Calculated properties

## amorphous Ga2O3 (a-Ga2O3), O atom (bonded to 3 Ga; 2.70 Å from the defect) at an O vacancy (charge 0; the missing O was bonded to 3 Ga; nearest metals Ga at 1.1 Å, Ga at 1.7 Å, Ga at 2.6 Å, Ga at 3.1 Å and Ga at 3.5 Å)
LAK on r²SCAN geometries results
remark: such values missed their lab check; a learned potential made the glass
¹⁷O quadrupole coupling constant (C_Q): 5.36 MHz